Within SCAN, CsSi (cesium monosilicide) in I41/acd, no. 142 is found to have a net spin moment of 0.00 μ_B/atom.
Within r2SCAN+U, LiCuMnGeO4 in I-4 (remark: the magnetic order is undecided) is found to have a net spin moment of 0.00 μ_B/atom.